Calculated properties

a Si dangling bond (backed by two Si and one O) with added SH near the interface of HfO2/SiO2 on Si(001) (in the silicon layer, 0.5 Å away from interface 4 with SiO<sub>2</sub>, bottom (001) face) was studied in HISS (remark: one site in one model; shallow levels aren't counted; a lower structure may be missing; its depth differs with its charge), where its Fermi-level-independent charge state within the band gap of Si equals 0.00 e.

Within transition-state theory on RPBE with PBEsol's prefactor, a single Co adatom at a close-packed step of Nb(110) (remark: the same calculation in r2SCAN+rVV10 missed its lab check on barriers; functionals disagree on its spin; the slab's magnetism may be an artefact) is found to have a hop frequency per pathway on the terrace at 25 °C of 1.9e+06 s⁻¹, a hop frequency per pathway on the terrace at 100 °C of 3.1e+07 s⁻¹, a hop frequency per pathway on the terrace at 250 °C of 7.5e+08 s⁻¹ and a hop frequency per pathway on the terrace at 400 °C of 4.4e+09 s⁻¹.

A Ga atom (neighbours O at 1.81, 1.86 and 1.93 Å; H at 1.58 Å; nearest metal Ga at 3.18 Å; 1.58 Å from the defect) at an O vacancy holding one H (charge -1; as H on metal; the missing O was bonded to 2 In and 1 Ga; nearest metals Ga at 1.6 Å, In at 2.4 Å, In at 2.5 Å, Ga at 3.2 Å and Ga at 3.4 Å) in non-crystalline In-Ga oxide of metal composition In:Ga = 1:2 was studied in HSE06 on r²SCAN geometries (remark: such values missed their lab check; a learned potential made the glass; metals trap two of the electrons, and in HSE06 such forms are almost never as stable as charge +1; includes a lasting rearrangement of the glass; the sign means little, as η is near 1), where its nuclear quadrupole coupling constant C_Q of ⁷¹Ga equals -22.8 MHz and its asymmetry η<sub>Q</sub> of the quadrupole coupling tensor equals 0.94.

The Li–O complex (Li<sub>Al</sub>–O<sub>N</sub>) in wurtzite AlN (charge 0, spin 1/2, about Cs symmetry, nucleus: N with 4 Al at 1.88 to 1.89 Å, 2.9 Å from the atom with the most spin) was studied in r²SCAN on HSE06 geometries, where its C<sub>Q</sub>(¹⁴N) equals 0.19 MHz and its ∫(ρ↑ − ρ↓) dV over the atom's Voronoi cell equals 0.046 electrons.

Within r2SCAN, a Zn atom (bonded to 5 O; to 4 O without the defect; 3.03 Å from the defect) at interstitial H (charge -1; as a hydroxyl; nearest metals Zn at 2.4 Å, Zn at 2.4 Å, Zn at 2.7 Å, Zn at 2.7 Å and Zn at 3.0 Å) in non-crystalline In-Zn oxide of metal composition In:Zn = 1:5 (remark: such values missed their lab check; a learned potential made the glass; it may ionize in a larger cell; metals trap two of the electrons, and in HSE06 such forms are almost never as stable as charge +1; includes a lasting rearrangement of the glass; the sign means little, as η is near 1) is found to have a ⁶⁷Zn quadrupolar coupling constant C_Q of -12.3 MHz and an asymmetry η<sub>Q</sub> of the quadrupole coupling tensor of 0.90.

An O atom (neighbours Zn at 1.95 Å (which has 5 O), Zn at 1.95 Å (4 O), Zn at 2.01 Å (5 O), In at 2.11 Å (5 O); 3.52 Å from the defect) at an O vacancy holding one H (charge +1; as H on metal; the missing O was bonded to 1 In and 3 Zn; nearest metals Zn at 1.7 Å, Zn at 2.0 Å, Zn at 2.3 Å, In at 2.8 Å and In at 3.1 Å) in amorphous In-Zn oxide (In:Zn = 1:2) was studied in HSE06 ΔSCF on r²SCAN geometries (remark: not checked against measurements; a learned potential made the glass; includes a lasting rearrangement of the glass; without the cell's charged background, about 0.2 eV higher per unit of positive charge), where its ΔBE(O 1s) relative to the O mean in the defect-free film equals 0.25 eV.

Within HSE06 ΔSCF on r²SCAN+rVV10 geometries, a B atom (bonded to 4 H and B; 2.5 Å above the adsorbate-free surface's top heavy atom) of intact adsorbed B2H6 on fluorinated monoclinic HfO<sub>2</sub>(001) surface with 7.6 bridging F atoms per nm² (θ = 0.95 nm⁻²) (remark: not checked against measurements; one of several forms of this termination; the surface is metastable, as it has a lower form; at best metastable, as a reacted form is lower) is found to have a B 1s CLS vs. the B site with 4 H and one B as bonded neighbors in gas-phase B<sub>2</sub>H<sub>6</sub> of -0.63 eV.

the TaF<sub>3</sub>(NiPr<sub>2</sub>)⁺ (rearranged) + F + 2e⁻ channel in the electron ionization of gas-phase TaF<sub>4</sub>(NiPr<sub>2</sub>) was studied in PBE0-D3(BJ)//ωB97X-D3(BJ) (remark: not checked against measurements), where its thermochemical onset at 0 K equals 11.92 eV.

Within ωB97M-V//ωB97X-D3(BJ), the gas-phase oxidative addition Pt(CH3)2(CO)2 + N2H4 → Pt(CH3)2(NH2)2(CO)2 (remark: this method missed its lab check on transition metals' reaction enthalpies) is found to have a 298 K reaction enthalpy of 59.2 kJ/mol, a ΔG<sub>rxn</sub> (100 °C, 1 bar) of 121.7 kJ/mol, a ΔG<sub>rxn</sub> (200 °C, 1 bar) of 138.3 kJ/mol, a ΔG<sub>rxn</sub> (300 °C, 1 bar) of 154.5 kJ/mol and a ΔG<sub>rxn</sub> (400 °C, 1 bar) of 170.5 kJ/mol.

Within PBEsol on HSE06 geometries, the Ga–O complex (Ga<sub>Si</sub>–O<sub>i</sub>) in 4H-SiC (4H polytype, quasi-cubic silicon site, 0 charge state, spin-1/2, approximately Cs symmetry) is found to have an integrated spin density summed over all C sites of 0.80 electrons, an integrated spin density summed over all Ga sites of 0.01 electrons, an integrated spin density summed over all O sites of 0.10 electrons and an integrated spin density summed over all Si sites of 0.09 electrons.

Pt incorporated on the Ga sublattice in monoclinic Ga<sub>2</sub>O<sub>3</sub> (charge 0, spin 1/2, on the Ga site with 6 O at a mean 2.00 Å, about C1 symmetry, nucleus: O with 2 Ga at 1.81 to 1.89 Å and 1 Pt at 2.23 Å, 2.23 Å from the atom with the most spin) was studied in HSE06, where its p-orbital spin population in the atom's PAW sphere equals 0.134 electrons.

the aqueous oxidation of the Si-Ge bond of Si(OH)2-Ge on an edge of a ten-atom cage cut from silicon and capped with H, as on a (100) face, with Si elsewhere (a cluster model of SiGe) by peracetic acid (explicit solvation by 3 extra waters, 1 molar etchant, oxidation in more than one elementary step) was studied in ωB97M-V/SMD//B3LYP-D4 (remark: this method missed its lab check), where its E<sub>el</sub>(reactant complex) − E<sub>el</sub>(separated reactants) equals -48.7 kJ/mol, its electronic energy of TS1 (Si–O bond formation and H transfer) relative to the separated reactants equals 2.3 kJ/mol, its E<sub>elec</sub> rel. to isolated reactants (INT, adduct) equals -11.1 kJ/mol, its second-TS electronic energy referenced to the separated reactants, Ge-O forms, Si-Ge breaks and O-O breaks equals -2.1 kJ/mol and its relative electronic energy of the product complex (separated reactants set to zero) equals -505.3 kJ/mol.